compound & symmetry & system & theory & remark & result \\
\hline
indium monophosphide & - & P vacancy paired with a C-on-P substitution, most stable geometry for each charge state & HSE06 & - & minimum principal component of the elastic dipole tensor for q = 0 (positive = expansive) -18.5 eV; P$_{2}$ (q = 0), elastic dipole tensor eigenvalue with P$_{1}$ ≤ P$_{2}$ ≤ P$_{3}$ (positive for expansion) -11.9 eV; P$_{1}$ in the 0 charge state (elastic dipole principal values ordered P$_{1}$ ≥ P$_{2}$ ≥ P$_{3}$, positive for dilatation of the crystal) -8.7 eV \\
elemental silicon & - & substitutional Bi paired with substitutional Au, most stable geometry for each charge state & r2SCAN & - & minimum eigenvalue of the elastic dipole tensor P(q = -1), electron chemical potential at the VBM (positive for a defect that expands the host) 6.4 eV; middle of the three eigenvalues of the elastic dipole P, charge state q = -1, Fermi level pinned at the VBM, P > 0 for expansion 12.7 eV; maximum eigenvalue of the elastic dipole tensor P$_{ij}$ for q = -1 and E$_{F}$ = E$_{VBM}$ (positive = expansive) 15.2 eV \\
wurtzite GaN & P63mc & F on N's site next to Mn on Ga's site, in its lowest form at each charge & DD-r2SCAN & not checked against measurements & minimum eigenvalue of the elastic dipole tensor P(q = +2), electron chemical potential at the VBM (positive for a defect that expands the host) 0.1 eV; middle of the three eigenvalues of the elastic dipole P, charge state q = +2, Fermi level pinned at the VBM, P > 0 for expansion 12.6 eV; maximum eigenvalue of the elastic dipole tensor P$_{ij}$ for q = +2 and E$_{F}$ = E$_{VBM}$ (positive = expansive) 15.4 eV \\
magnesium monoxide & - & Li-on-Mg substitution paired with a B-on-Mg substitution, most stable geometry for each charge state & HSEsol & the supercell may bias an open shell's anisotropy; not checked against measurements & minimum eigenvalue of the elastic dipole tensor P(q = -1), electron chemical potential at the VBM (positive for a defect that expands the host) -3.3 eV; middle of the three eigenvalues of the elastic dipole P, charge state q = -1, Fermi level pinned at the VBM, P > 0 for expansion -1.3 eV; maximum eigenvalue of the elastic dipole tensor P$_{ij}$ for q = -1 and E$_{F}$ = E$_{VBM}$ (positive = expansive) 7.7 eV \\
θ-aluminum(III) oxide & C2/m & Mg-on-Al substitution paired with a Mg-on-Al substitution, most stable geometry for each charge state & r2SCAN & the supercell may bias an open shell's anisotropy; not checked against measurements & minimum eigenvalue of the elastic dipole tensor P(q = +1), electron chemical potential at the VBM (positive for a defect that expands the host) 10.3 eV; middle of the three eigenvalues of the elastic dipole P, charge state q = +1, Fermi level pinned at the VBM, P > 0 for expansion 15.1 eV; maximum eigenvalue of the elastic dipole tensor P$_{ij}$ for q = +1 and E$_{F}$ = E$_{VBM}$ (positive = expansive) 17.0 eV \\
zircon-type ZrSiO$_{4}$ & - & Y-on-Zr substitution paired with a F-on-O substitution, most stable geometry for each charge state & DD-r2SCAN & not checked against measurements & minimum principal component of the elastic dipole tensor for q = 0 (positive = expansive) 10.0 eV; P$_{2}$ (q = 0), elastic dipole tensor eigenvalue with P$_{1}$ ≤ P$_{2}$ ≤ P$_{3}$ (positive for expansion) 11.5 eV; P$_{1}$ in the 0 charge state (elastic dipole principal values ordered P$_{1}$ ≥ P$_{2}$ ≥ P$_{3}$, positive for dilatation of the crystal) 15.0 eV \\
bixbyite diindium trioxide & Ia$\bar{3}$ & Cr at an interstitial site, lowest-energy structure on the migration pathway & PBEsol & depends on the cell's size; a rival form or path lies close; the supercell may bias an open shell's anisotropy; not checked against measurements & minimum eigenvalue of the elastic dipole tensor P(q = +3), electron chemical potential at the VBM (positive for a defect that expands the host) 8.4 eV; middle of the three eigenvalues of the elastic dipole P, charge state q = +3, Fermi level pinned at the VBM, P > 0 for expansion 8.4 eV; maximum eigenvalue of the elastic dipole tensor P$_{ij}$ for q = +3 and E$_{F}$ = E$_{VBM}$ (positive = expansive) 14.4 eV \\
aluminium nitride & - & Li-on-Al substitution paired with a Ge-on-Al substitution, most stable geometry for each charge state & DD-r2SCAN & not checked against measurements & minimum eigenvalue of the elastic dipole tensor P(q = -1), electron chemical potential at the VBM (positive for a defect that expands the host) -2.4 eV; middle of the three eigenvalues of the elastic dipole P, charge state q = -1, Fermi level pinned at the VBM, P > 0 for expansion 8.4 eV; maximum eigenvalue of the elastic dipole tensor P$_{ij}$ for q = -1 and E$_{F}$ = E$_{VBM}$ (positive = expansive) 8.7 eV \\
monoclinic hafnium(IV) oxide & - & F at an interstitial site paired with a La-on-Hf substitution, most stable geometry for each charge state & HSE06 & not checked against measurements & minimum eigenvalue of the elastic dipole tensor P(q = -2), electron chemical potential at the VBM (positive for a defect that expands the host) 17.6 eV; middle of the three eigenvalues of the elastic dipole P, charge state q = -2, Fermi level pinned at the VBM, P > 0 for expansion 20.6 eV; maximum eigenvalue of the elastic dipole tensor P$_{ij}$ for q = -2 and E$_{F}$ = E$_{VBM}$ (positive = expansive) 28.7 eV \\
4H-carborundum & - & P-on-C substitution paired with a Be-on-Si substitution, most stable geometry for each charge state & r2SCAN & not checked against measurements & minimum principal component of the elastic dipole tensor for q = 0 (positive = expansive) 5.2 eV; P$_{2}$ (q = 0), elastic dipole tensor eigenvalue with P$_{1}$ ≤ P$_{2}$ ≤ P$_{3}$ (positive for expansion) 14.5 eV; P$_{1}$ in the 0 charge state (elastic dipole principal values ordered P$_{1}$ ≥ P$_{2}$ ≥ P$_{3}$, positive for dilatation of the crystal) 15.1 eV \\
monoclinic ZrO2 & P21/c & Y on Zr's site next to interstitial H, in its lowest form at each charge & HSE06 & the pair may not be bound; not checked against measurements & minimum eigenvalue of the elastic dipole tensor P(q = -2), electron chemical potential at the VBM (positive for a defect that expands the host) 8.4 eV; middle of the three eigenvalues of the elastic dipole P, charge state q = -2, Fermi level pinned at the VBM, P > 0 for expansion 10.3 eV; maximum eigenvalue of the elastic dipole tensor P$_{ij}$ for q = -2 and E$_{F}$ = E$_{VBM}$ (positive = expansive) 20.1 eV \\
tetragonal germanium(IV) oxide & - & Br at an interstitial site, lowest-energy structure on the migration pathway & r2SCAN & a rival form or path lies close; not checked against measurements & minimum eigenvalue of the elastic dipole tensor P(q = -1), electron chemical potential at the VBM (positive for a defect that expands the host) 17.2 eV; middle of the three eigenvalues of the elastic dipole P, charge state q = -1, Fermi level pinned at the VBM, P > 0 for expansion 47.9 eV; maximum eigenvalue of the elastic dipole tensor P$_{ij}$ for q = -1 and E$_{F}$ = E$_{VBM}$ (positive = expansive) 56.1 eV \\
hafnon (hafnium(IV) silicate) & - & P-on-Si substitution paired with an Al-on-Si substitution, most stable geometry for each charge state & DD-r2SCAN & the supercell may bias an open shell's anisotropy; not checked against measurements & minimum eigenvalue of the elastic dipole tensor P(q = +1), electron chemical potential at the VBM (positive for a defect that expands the host) 1.2 eV; middle of the three eigenvalues of the elastic dipole P, charge state q = +1, Fermi level pinned at the VBM, P > 0 for expansion 6.2 eV; maximum eigenvalue of the elastic dipole tensor P$_{ij}$ for q = +1 and E$_{F}$ = E$_{VBM}$ (positive = expansive) 9.4 eV \\
rock-salt tantalum(IV) carbide & - & Ta vacancy paired with a Cu-on-Ta substitution, lowest-energy structure on the migration pathway & RPBE & a rival form or path lies close; not checked against measurements & minimum principal component of the elastic dipole tensor (positive = expansive) -7.9 eV; intermediate eigenvalue of the elastic dipole tensor (positive for lattice expansion) -4.6 eV; largest eigenvalue of the defect force-dipole tensor (positive when the defect expands the lattice) -4.3 eV \\
BN & F-43m & interstitial Cr, in the lowest form on its migration path & r2SCAN & not checked against measurements & minimum principal component of the elastic dipole tensor for q = 0 (positive = expansive) 23.8 eV; P$_{2}$ (q = 0), elastic dipole tensor eigenvalue with P$_{1}$ ≤ P$_{2}$ ≤ P$_{3}$ (positive for expansion) 39.5 eV; P$_{1}$ in the 0 charge state (elastic dipole principal values ordered P$_{1}$ ≥ P$_{2}$ ≥ P$_{3}$, positive for dilatation of the crystal) 62.2 eV \\
zinc-blende ZnS & F$\bar{4}$3m & Zn vacancy paired with an Al-on-Zn substitution, most stable geometry for each charge state & r2SCAN & not checked against measurements & minimum eigenvalue of the elastic dipole tensor P(q = -1), electron chemical potential at the VBM (positive for a defect that expands the host) -4.7 eV; middle of the three eigenvalues of the elastic dipole P, charge state q = -1, Fermi level pinned at the VBM, P > 0 for expansion -4.6 eV; maximum eigenvalue of the elastic dipole tensor P$_{ij}$ for q = -1 and E$_{F}$ = E$_{VBM}$ (positive = expansive) -4.0 eV \\
wurtzite BeO & P63mc & F on O's site next to Li on Be's site, in its lowest form at each charge & r2SCAN & not checked against measurements & minimum principal component of the elastic dipole tensor for q = 0 (positive = expansive) 6.3 eV; P$_{2}$ (q = 0), elastic dipole tensor eigenvalue with P$_{1}$ ≤ P$_{2}$ ≤ P$_{3}$ (positive for expansion) 7.2 eV; P$_{1}$ in the 0 charge state (elastic dipole principal values ordered P$_{1}$ ≥ P$_{2}$ ≥ P$_{3}$, positive for dilatation of the crystal) 7.7 eV \\
α-quartz silicon(IV) oxide & - & Hf-on-Si substitution paired with a C-on-Si substitution, most stable geometry for each charge state & DD-r2SCAN & the supercell may bias an open shell's anisotropy; not checked against measurements & minimum eigenvalue of the elastic dipole tensor P(q = +1), electron chemical potential at the VBM (positive for a defect that expands the host) 0.0 eV; middle of the three eigenvalues of the elastic dipole P, charge state q = +1, Fermi level pinned at the VBM, P > 0 for expansion 2.7 eV; maximum eigenvalue of the elastic dipole tensor P$_{ij}$ for q = +1 and E$_{F}$ = E$_{VBM}$ (positive = expansive) 6.3 eV \\
C-type yttrium sesquioxide & - & O vacancy paired with an Al-on-Y substitution, most stable geometry for each charge state & DD-r2SCAN & the supercell may bias an open shell's anisotropy; not checked against measurements & minimum eigenvalue of the elastic dipole tensor P(q = +1), electron chemical potential at the VBM (positive for a defect that expands the host) -16.7 eV; middle of the three eigenvalues of the elastic dipole P, charge state q = +1, Fermi level pinned at the VBM, P > 0 for expansion -14.6 eV; maximum eigenvalue of the elastic dipole tensor P$_{ij}$ for q = +1 and E$_{F}$ = E$_{VBM}$ (positive = expansive) -11.1 eV \\
HfZrO4 & Pc & F on O's site next to Y on Zr's site, an ordered alloy, in its lowest form at each charge & HSE06 & not checked against measurements & minimum eigenvalue of the elastic dipole tensor P(q = -2), electron chemical potential at the VBM (positive for a defect that expands the host) 5.9 eV; middle of the three eigenvalues of the elastic dipole P, charge state q = -2, Fermi level pinned at the VBM, P > 0 for expansion 14.6 eV; maximum eigenvalue of the elastic dipole tensor P$_{ij}$ for q = -2 and E$_{F}$ = E$_{VBM}$ (positive = expansive) 22.0 eV \\
rutile SnO2 & P42/mnm & Ca on Sn's site, in its lowest form at each charge & DD-r2SCAN & the supercell may bias an open shell's anisotropy; not checked against measurements & minimum eigenvalue of the elastic dipole tensor P(q = -1), electron chemical potential at the VBM (positive for a defect that expands the host) 16.4 eV; middle of the three eigenvalues of the elastic dipole P, charge state q = -1, Fermi level pinned at the VBM, P > 0 for expansion 16.9 eV; maximum eigenvalue of the elastic dipole tensor P$_{ij}$ for q = -1 and E$_{F}$ = E$_{VBM}$ (positive = expansive) 19.5 eV \\
diamond (carbon) & - & substitutional Be paired with substitutional Be, most stable geometry for each charge state & r2SCAN & - & minimum eigenvalue of the elastic dipole tensor P(q = -2), electron chemical potential at the VBM (positive for a defect that expands the host) 5.2 eV; middle of the three eigenvalues of the elastic dipole P, charge state q = -2, Fermi level pinned at the VBM, P > 0 for expansion 29.8 eV; maximum eigenvalue of the elastic dipole tensor P$_{ij}$ for q = -2 and E$_{F}$ = E$_{VBM}$ (positive = expansive) 29.8 eV \\
CuAu-I ordered In$_{0.5}$Ga$_{0.5}$As & P$\bar{4}$m2 & Ga vacancy paired with a Sn-on-In substitution, chemically ordered alloy, most stable configuration at every charge state & DD-r2SCAN & not checked against measurements & minimum eigenvalue of the elastic dipole tensor P(q = -2), electron chemical potential at the VBM (positive for a defect that expands the host) -6.7 eV; middle of the three eigenvalues of the elastic dipole P, charge state q = -2, Fermi level pinned at the VBM, P > 0 for expansion -6.1 eV; maximum eigenvalue of the elastic dipole tensor P$_{ij}$ for q = -2 and E$_{F}$ = E$_{VBM}$ (positive = expansive) -3.9 eV \\
calcium difluoride & Fm$\bar{3}$m & H at an interstitial site paired with an Y-on-Ca substitution, most stable geometry for each charge state & DD-r2SCAN & not checked against measurements & minimum principal component of the elastic dipole tensor for q = 0 (positive = expansive) 0.8 eV; P$_{2}$ (q = 0), elastic dipole tensor eigenvalue with P$_{1}$ ≤ P$_{2}$ ≤ P$_{3}$ (positive for expansion) 2.1 eV; P$_{1}$ in the 0 charge state (elastic dipole principal values ordered P$_{1}$ ≥ P$_{2}$ ≥ P$_{3}$, positive for dilatation of the crystal) 2.1 eV \\